First-principles data

Calculations on Bi2MgBaO5 (space group No. 71) with TPSS yield a hole mass (harmonic mean over directions) of 0.965 m_e. With SG4, we obtain for Cd3BeSeTe3 (space group No. 8) a hole mass (harmonic mean over directions) of 0.248 m_e.